First-principles data

| compound | symmetry | case | theory | result |
|---|---|---|---|---|
| Zn$_{3}$Pb$_{2}$SeTe$_{4}$ | Imm2 | - | revPBE+D3 | volume per atom 33.8 Å^3/atom |
| In3AlP4 | R3m | on the lattice of In3AlAs4 | GGA-PBEsol | hole effective mass (harmonic mean over directions) 0.097 mₑ |